DFT results

Formula & Symmetry & Functional & Result \\
\hline
Fr2SiF6 & Fm-3m, cubic & hybrid DFT (HSE06) & computed smallest valence-to-conduction band separation at the same k-point 8.73 eV; computed band gap with SOC 8.45 eV; computed E_g^dir (with SOC) 8.51 eV \\
Sc6As3SeS2 & C2/m, monoclinic & DFT (r2SCAN) & modulus of rigidity 63.0 GPa; modulus of elasticity 154 GPa; Poisson coefficient 0.22; mass per unit volume 4.50 g/cm3; hydrostatic bulk modulus 93.0 GPa; universal anisotropy 0.43 \\
Mn4VNb5 & P4/mmm, tetragonal & DFT (r2SCAN) & net magnetic moment μ 0.00 Bohr magnetons per atom \\
NiCsP3O9 & R3, rhombohedral & r2SCAN+U shifted to the HSE06 gap & refractive index for 589 nm light polarised normal to the c axis 1.56; real part of the refractive index for E ∥ c at 589 nm 1.54 \\